Computed values

crystal, space group, system, method, remark, surface energy per unit area [J/m^2], measured
yellow-phase I3PbRb, -, "(010) surface plane, thickness t = 4.7 Å", DFT-PBEsol, -, 0.13, -
awaruite (FeNi3), -, "(111) surface plane, thickness t = 8.2 Å", DFT-PBE, -, 1.99, -
FeMn, Pm-3m, "(110) surface, 5.9 Å film", MEAM (force field), -, 1.86, -
Au2Ca2Pb, P4/mbm, "(100) surface plane, thickness t = 11.9 Å", WC, doubtful: it includes the strain energy of another functional's geometry, 0.88, -
CNZr2, P4/mmm, "(110) surface plane, thickness t = 11.5 Å", PET-MAD-S 1.6 (machine-learned potential), -, 1.61, -
monoclinic Ge2In2O7, -, "(110) surface plane, thickness t = 16.0 Å", DFT-PBE, -, 0.77, -
Al, Fm-3m, "(111) surface plane, thickness t = 13.8 Å", RPBE+D3, -, 1.09, Al (Fm-3m): mean surface energy 0.98 J/m²
cubic H2Ti, -, "(110) surface plane, thickness t = 7.7 Å", DFT-PBEsol, -, 1.88, -
anti-rutile NTi2, -, "(001) surface plane, thickness t = 6.0 Å", r²SCAN+rVV10, doubtful: it includes the strain energy of another functional's geometry, 3.14, -
Al2InP3, Imm2, "(010) surface plane, thickness t = 12.0 Å", DFT-PBE, -, 0.88, -
D03 Fe3Ni, -, "(110) surface plane, thickness t = 7.9 Å", SevenNet-l3i5 (machine-learned potential), -, 1.86, -
Au2Ni3Sn2, C2/m, "(001) surface plane, thickness t = 10.0 Å", DFT-PBE, -, 0.96, -
hcp Cd, -, "(0001) surface plane, thickness t = 16.9 Å", DFT-PBE, doubtful: it includes the strain energy of another functional's geometry, 0.21, Cd (phase not stated): mean surface energy 0.675 J/m² (563 to 573 K)
GePd2Si, Pmn21, "(100) surface plane, thickness t = 7.0 Å", DFT-PBE, -, 1.14, -
GeSbZr, P4/nmm, "(100) surface plane, thickness t = 7.6 Å", SevenNet-0 (machine-learned potential), -, 1.10, -
InN3Sc2, P21/m, "(100) surface plane, thickness t = 11.1 Å", DFT-PBE, doubtful: it includes the strain energy of another functional's geometry, 2.35, -
half-Heusler NiSnTi, F-43m, "(110) surface plane, thickness t = 6.2 Å", MACE-MPA-0+D3(BJ) (machine-learned potential), -, 2.09, -
CoFe, Cmmm, "(010) surface plane, thickness t = 12.1 Å", EAM (force field), -, 1.77, -
PtNiGe, Pmmn, "(100) surface, 4.2 Å film", PET-OMat-S (machine-learned potential), -, 1.20, -
Cu3Ni, Pm-3m, "(111) surface plane, thickness t = 6.1 Å", EAM (force field), -, 2.20, -
PdSe2, Pa-3, "(100) surface plane, thickness t = 12.4 Å", PET-OMat-S (machine-learned potential), -, 0.20, -
NiAs-type CrTe, P63/mmc, "(11-20) surface, 8.1 Å film", DFT (LDA), doubtful: it includes the strain energy of another functional's geometry, 0.82, -
Al2O5Si, Cmcm, "(001) surface plane, thickness t = 9.1 Å", MACE-MPA-0 (machine-learned potential), -, 1.24, -
rutile VO2, P42/mnm, "(001) surface, 5.7 Å film", DFT-r2SCAN, doubtful: it includes the strain energy of another functional's geometry, 1.28, -
SiTi, Cmmm, "(010) surface plane, thickness t = 8.2 Å", DFT (LDA), -, 1.52, -
CoCuSi2, Pmc21, "(010) surface plane, thickness t = 16.9 Å", AM05, doubtful: it includes the strain energy of another functional's geometry, 2.01, -
Al2PSb, R3m, "(11-20) surface plane, thickness t = 10.3 Å", rSCAN, doubtful: it includes the strain energy of another functional's geometry, 0.64, -
Ag4S4Ti, I-42m, "(100) surface plane, thickness t = 11.8 Å", PET-MAD-S 1.6 (machine-learned potential), -, 0.48, -
CoAg, P-6m2, "(11-20) surface, 8.1 Å film", RPBE, doubtful: it includes the strain energy of another functional's geometry, 0.70, -
CrTaO4, Cmmm, "(010) surface, 13.1 Å film", PET-OMat-S (machine-learned potential), -, 0.58, -
PdSn4, Ccce, "(001) surface plane, thickness t = 9.8 Å", DFT (LDA), -, 0.95, -
Ag2Au, P-3m1, "(0001) surface plane, thickness t = 14.5 Å", PET-OMat-S (machine-learned potential), -, 0.78, -